Simulation summary

- Ti occupying Al sites at a symmetric tilt boundary in CsCl-type NiAl (Σ = 5, boundary plane (310), tilt axis [001]), solute coverage 1.29 atoms/nm²: DFT-PBEsol (remark: not checked against measurements) segregation energy at the most favorable site relative to the corresponding bulk NiAl site, negative if segregating -0.25 eV